Computed values

formula; space group; functional; remark; bulk modulus [GPa]; observed
In2Ga6Se5S3; P3m1; SevenNet-0+D3(BJ) (machine-learned potential); -; 31; -
In2GaPAs2; Cm, monoclinic; PBEsol; -; 62; -
MoZrCrN3; P3m1, trigonal; MACE-MPA-0 (machine-learned potential); not the ground state; 221; -
CoRuSi2; P4mm, tetragonal; PET-OMat-S (machine-learned potential); -; 197; -
Sc3SnN; Pm-3m, cubic; PET-OMat-S (machine-learned potential); -; 103; -
YScInN3; I4mm, tetragonal; MACE-MPA-0 (machine-learned potential); -; 146; -
TiCrTe2; P-3m1, trigonal; MACE-MPA-0 (machine-learned potential); doubtful: it relaxed to a cell whose proportions differ from the given one's by over 8%; 66; -
WCo7; Pmm2; MACE-MPA-0 (machine-learned potential); -; 218; -
Sn3SSeTe; P3m1, trigonal; r2SCAN+rVV10; -; 39; -
Pb2SnNb3O9; P4/mmm, tetragonal; MACE-MPA-0 (machine-learned potential); -; 185; -
ThBiTe; P4/nmm; PET-OMat-S (machine-learned potential); -; 65; -
Pd; -; PBEsol; -; 208; bulk modulus 193.1 GPa (fcc, 298 K, derived from single-crystal elastic constants)